reaction Ru(PhEt)(chd)* → Ru(cyclo[C(CH2CH2)CHCHCHCHCH])(chd)* + H* on Ru(10-15) precovered with 1.2 PhEt per nm², 1.69 nm² cell, PhEt: ethylbenzene, chd: 1,3-cyclohexadiene by harmonic transition-state theory on optB88-vdW//rev-vdW-DF2 (remark: the same calculation in rev-vdW-DF2 missed its lab check on clean surfaces' barriers; may be too fast, as any rise to the separated fragments isn't counted) => base-10 logarithm of the reaction probability per incident gas molecule at 300 °C, if not blocked by the layer 0.0
the reaction N2H4* → 2 NH2* on Mo(321) precovered with 12.6 NH per nm², 1.11 nm² cell by harmonic transition-state theory on RPBE//rev-vdW-DF2 (remark: the barrier may be too high, as the path starts above the reactants' lowest state; any barrier to entering the layer is left out) => base-10 logarithm of the reaction probability per incident gas molecule at 300 °C, if not blocked by the layer -6.9
the reaction Rh(MeCp)(chd)* → Rh(cyclo[C(CH2)CHCHCHCH])(chd)* + H* on Rh(111) precovered with 7.6 CO per nm², 1.57 nm² cell, chd: 1,3-cyclohexadiene by harmonic transition-state theory on rev-vdW-DF2 (remark: this method missed its lab check on clean surfaces' barriers; any barrier to entering the layer is left out; may be too fast, as any rise to the separated fragments isn't counted) => base-10 logarithm of the reaction probability per incident gas molecule at 300 °C, if not blocked by the layer 0.0
reaction Ir(C2H4)2(acac)* → Ir(C2H4)2* + acac* on Ir(111) precovered with 15.5 Zn per nm², 1.61 nm² cell, acac: acetylacetonate by harmonic transition-state theory on RPBE//rev-vdW-DF2 (remark: the barrier may be far too high, as the path may not begin at the reactant's lowest pose; the saddle is mainly another motion than the bond's breaking; may be too fast, as any rise to the separated fragments isn't counted) => log₁₀ of the surface reaction probability per collision from the gas phase at 300 °C -25.6